Computed values

Task: estimate the B2GP-PLYP-D3(BJ)//ωB97X-D3(BJ) result for the gas-phase dissociative electron attachment e⁻ + MnI(CO)2 → Mn(CO)2 + I⁻ (remark: not checked against measurements; spin-contaminated).
Answer: Eth (thermochemical, 0 K) -0.19 eV

Q: What does DFT (r2SCAN) give for an O atom (bonded to 2 Ga and 2 Zn; 3.32 Å from the defect) at interstitial H (charge -1; as H on metal; nearest metals Ga at 1.7 Å, Ga at 1.7 Å, Ga at 2.8 Å, Ga at 3.1 Å and Zn at 3.3 Å) in amorphous In-Ga-Zn oxide (In:Ga:Zn = 2:1:1) (remark: such values missed their lab check; a learned potential made the glass; usually not the lowest form at this charge)?
A: The ¹⁷O quadrupolar coupling constant C_Q is -3.18 MHz and the electric field gradient asymmetry parameter is 0.63.